Simulation summary

crystal  symmetry  method  result
Ti2NbSi6  C222  DFT-r2SCAN  orbital-resolved DOS at EF for Ti 3d (eV⁻¹ per Ti atom) 0.63; orbital-resolved DOS at EF for Nb 4d (eV⁻¹ per Nb atom) 0.45; orbital-resolved DOS at EF for Si 3p (eV⁻¹ per Si atom) 0.099
NiIr5  Pmmn  DFT-r2SCAN  orbital-resolved DOS at EF for Ni 3d (eV⁻¹ per Ni atom) 1.20; orbital-resolved DOS at EF for Ir 5d (eV⁻¹ per Ir atom) 1.10
La2Sc3In4  P21/c  DFT-r2SCAN  ρλ along the worst axis 83.9 ×10⁻¹⁶ Ω m²
C12H9EuN2O8  Cc  r2SCAN+rVV10  elastic constant C46 -3.7 GPa
KCeMgBr6  P-31c  r2SCAN+U  Vzz(K) -0.29 ×10²¹ V/m²; η of the EFG at K 0.00; abs(CQ) for K 0.424 MHz; K NQR frequency ν_NQR (highest line) 0.212 MHz; Vzz(Mg) -0.113 ×10²¹ V/m²; η of the EFG at Mg 0.00
MnPd10  C2/m  DFT-r2SCAN  elastic constant C46 -0.3 GPa
Ba2CaNi3F12  R-3m  r2SCAN+U  theoretical density 4.74 g/cc
Sr2Pd2Ga  Immm  DFT-r2SCAN  interband contribution to ε2 at 0.5 eV 63; interband contribution to ε2 at 0.75 eV 56; interband contribution to ε2 at 1 eV 30; interband contribution to ε2 at 1.25 eV 19; interband contribution to ε2 at 1.5 eV 16; interband contribution to ε2 at 2 eV 8.6